intermetallic RhCo (#187) was studied in DFT (PBEsol), where its enthalpy of formation equals 0.06 eV per atom.

Pb2SnSiO6 (R-3) was studied in SevenNet-0 (machine-learned potential), where its enthalpy of formation equals -1.64 eV per atom.

Within r2SCAN meta-GGA, WMoO6 (tungsten molybdenum oxide) (#11) (remark: doubtful: it includes the strain energy of another functional's geometry) is found to have an enthalpy of formation of -2.14 eV per atom.

Tl2PbGeTe2 (#160) was studied in PBE+D3(BJ), where its enthalpy of formation equals 0.10 eV per atom.